Calculated properties

formula; case; theory; remark; result
alpha-cristobalite SiO2 (101) surface carrying 4.9 × 10¹⁴ single silanols/cm²; "band of the Si-O stretch of OH bonded to Si (mixed with the motion of the slab's own bonds; one mode per cell) at the reacting site after the step O-HfCl3* + H2 → O-HfHCl2* + HCl (earlier: HfCl4 binds at O-H and loses Cl as HCl), 1.6 nm² surface cell"; PBEsol; the product may have lower forms; average length of the bonds undergoing the stretching vibration 1.641 Å
monoclinic hafnium oxide; (Y_Hf–Li_i) defect complex, charge +1, spin 1/2, about C1 symmetry, nucleus: Hf with 7 O at 2.04 to 2.20 Å, 2.1 Å from the atom with the most spin; r²SCAN on HSE06 geometries; a lower, rearranged state exists; Voronoi atomic spin population ρ -0.017 electrons